Calculations on tungsten interstitial in amorphous Al$_{3}$O$_{3}$N (charge state +3, averaged over the lowest-energy site in each cell) with DFT-r2SCAN (remark: a learned potential made the glass) yield a Bader charge of W of 1.70 e and a net spin moment of 2 μB. With HISS, we obtain for a manganese atom occupying a zirconium lattice site in monoclinic ZrO$_{2}$ (spin state with total moment 3 μB for defect charge 0 and 4 μB for defect charge -1) (remark: such barriers missed their lab check, and real ones can be far lower) a Marcus capture barrier (electron capture at charge 0) of 1.25 eV. Calculations on a bilayer of GaSe-type GaInS2 (S-In-Ga-S from the bottom) on HfSe2 in AbC BccB stacking (sites lettered from the bottom, anions in capitals, strained to a common lattice) with optB86b-vdW (remark: not checked against measurements) yield a valence band maximum relative to the vacuum above of -5.320 eV and a conduction band minimum relative to the vacuum above of -4.850 eV. Calculations on the gas-phase conversion of In(CH$_{3}$)$_{2}$Cl to In(CH$_{3}$)Cl$_{2}$ via protonolysis by HCl with release of CH$_{4}$ with transition-state theory with Eckart tunneling on PBE0-D3(BJ)//ωB97X-D3(BJ) (remark: the same calculation in ωB97M-V missed its lab check on rates) yield a log10 of the rate constant in cm³ molecule⁻¹ s⁻¹ (100 °C, high-pressure limit) of -16.5, a log10 of the rate constant in cm³ molecule⁻¹ s⁻¹ (200 °C, high-pressure limit) of -15.8, a log10 of the rate constant in cm³ molecule⁻¹ s⁻¹ (300 °C, high-pressure limit) of -15.3 and a log10 of the rate constant in cm³ molecule⁻¹ s⁻¹ (400 °C, high-pressure limit) of -14.9. With HSE06-D3(BJ)//r2SCAN+rVV10, we obtain for the etch step (*Si)(*SiH)SiBr2 → the surface without it + SiBr2(g) (SiBr2 leaving; once the site has reacted with 1 HBr) on Si(110) with a single hydrogen atom chemisorbed on each first-layer silicon atom (supercell cross-section 1.25 nm²) (remark: not checked against measurements) a reaction energy (to the adsorbed products, before desorption) of 0.98 eV. Calculations on a complex of a zirconium atom occupying an indium lattice site and a vacant indium site in bixbyite In$_{2}$O$_{3}$ in Ia-3, #206 (charge -1, spin 1/2, on the In site with 6 O at a mean 2.18 Å and the In site with 6 O at a mean 2.19 Å, about C1 symmetry, nucleus: In with 6 O at 2.14 to 2.20 Å, 4.51 Å from the atom with the most spin) with PBEsol on HSE06 geometries (remark: this charge is never the stable one) yield a quadrupole coupling eQVzz/h of ¹¹⁵In of 143 MHz and a net spin on the atom (in its Voronoi cell) of 0.001 electrons. Calculations on randomly distributed Mg_Al substitutional defects in Al$_{2}$Cu in I4/mcm, #140 (18% of Al sites, equivalent to 11.9 per 100 total lattice sites, no thermal vibrations, isotropic average) with PBEsol + Kubo-Greenwood yield a residual resistivity of 19.8 μΩ cm and a residual resistivity per defect concentration of 1.7 μΩ cm per % of sites. With RPBE//rev-vdW-DF2, we obtain for the reaction HCHO* → HCO* + H* on Mo(110) precovered with 4.5 N(CH3)2 per nm² (1.12 nm² cell) (remark: not checked against measurements; the layer rearranges into a higher form than its reference, and a lower one may exist) a reaction energy (each species adsorbed separately) of -0.41 eV. Calculations on the gas-phase reaction of PtCl2(CO)2 with Al(N(CH3)2)3 giving Pt(N(CH3)2)Cl(CO)2 and Al(N(CH3)2)2Cl by ligand exchange with ωB97M-V//ωB97X-D3(BJ) (remark: not checked against measurements) yield a reaction enthalpy at 298 K of 0.6 kJ/mol, a Gibbs energy of reaction at 100 °C and 1 bar of -4.5 kJ/mol, a Gibbs energy of reaction at 200 °C and 1 bar of -5.7 kJ/mol, a Gibbs energy of reaction at 300 °C and 1 bar of -6.9 kJ/mol and a Gibbs energy of reaction at 400 °C and 1 bar of -8.1 kJ/mol. Calculations on an O atom (bonded to 2 Ga and 1 Zn; 3.80 Å from the defect) at an O vacancy holding one H (charge -1; as H on metal; the missing O was bonded to 1 In, 1 Ga and 2 Zn; nearest metals Zn at 1.9 Å, Zn at 2.0 Å, Ga at 2.0 Å, In at 2.2 Å and Zn at 2.8 Å) in amorphous In-Ga-Zn oxide (In:Ga:Zn = 1:3:6) with DFT-r2SCAN (remark: such values missed their lab check; a learned potential made the glass; it may ionize in a larger cell; metals trap two of the electrons, and in HSE06 such forms are almost never as stable as charge +1) yield a quadrupole coupling C_Q of ¹⁷O of 4.84 MHz and a field-gradient asymmetry η of 0.67. With HSE06 + transition-state theory with r2SCAN prefactors, we obtain for amorphous indium titanium oxide (In:Ti = 5:1 in atomic ratio) with interstitial hydrogen (155-atom supercell, sample 5) (remark: a learned potential made the glass; the activation energy is too high, to judge by measurements on In-Ga-Zn oxides) a log10 of the defect's diffusivity in cm²/s (charge +1, at 100 °C) of -18.1, a log10 of the defect's diffusivity in cm²/s (charge +1, at 200 °C) of -14.4, a log10 of the defect's diffusivity in cm²/s (charge +1, at 300 °C) of -12.1 and a log10 of the defect's diffusivity in cm²/s (charge +1, at 400 °C) of -10.4. With PBEsol ΔSCF on r2SCAN+rVV10 geometries, we obtain for a Cl atom (bonded to N of the surface) of reacted Cl2 (split into Cl (on Hf) and Cl (on N)) on aminated m-HfO$_{2}$(001) (3.8 μ-NH$_{2}$ nm⁻², 3.8 μ-OH nm⁻²) (areal coverage of 0.95 per square nanometer) (remark: its lab check passed, but had no case like this; the surface is metastable, as it has a lower form; other products may be lower; less sure, as electrons probably drifted into a level that the hole pulls down) a core-level Cl 2p3/2 binding energy (from the vacuum level of the adsorbate-free surface, calibrated to one measured line) of 204.40 eV. With r2SCAN + transition-state theory, we obtain for H interstitial in 3:1:2 (In:Ga:Zn) amorphous In-Ga-Zn oxide (average over samples) (remark: a learned potential made the glass; the activation energy is too high, to judge by measurements) a log10 of the defect's diffusivity in cm²/s (at 100 °C, Fermi level at the conduction band minimum, with trapping at charge -1) of -17.3, a log10 of the defect's diffusivity in cm²/s (at 200 °C, Fermi level at the conduction band minimum, with trapping at charge -1) of -14.0 and a log10 of the defect's diffusivity in cm²/s (at 300 °C, Fermi level at the conduction band minimum, with trapping at charge -1) of -11.9. With LAK on r2SCAN geometries, we obtain for an O atom (bonded to 2 Ga and 1 Zn; 3.16 Å from the defect) at interstitial H (charge -1; as H on metal; nearest metals Zn at 1.6 Å, Ga at 1.8 Å, Ga at 2.4 Å, Ga at 2.8 Å and Ga at 2.9 Å) in a-In–Ga–Zn–O with cation ratio In:Ga:Zn = 1:4:1 (remark: such values missed their lab check; a learned potential made the glass; usually not the lowest form at this charge; includes a lasting rearrangement of the glass) a quadrupole coupling C_Q of ¹⁷O of 4.56 MHz. With PW6B95-D3(BJ)//ωB97X-D3(BJ), we obtain for the pre-reaction complex of the gas-phase oxidative addition CuI + CH$_{3}$OH → CuH(CH$_{3}$O)I (singlet spin state) (remark: not checked against measurements) an enthalpy at 298 K relative to the separated reactants of -99.5 kJ/mol. Calculations on Mo substituting for Al at the Σ9 (221)[1-10] symmetric tilt grain boundary in CsCl-type NiAl (one solute atom per 0.74 nm²) with DFT-r2SCAN (remark: not checked against measurements) yield a segregation energy from a substitutional site in bulk NiAl (negative if bound) (most stable site) of -0.92 eV.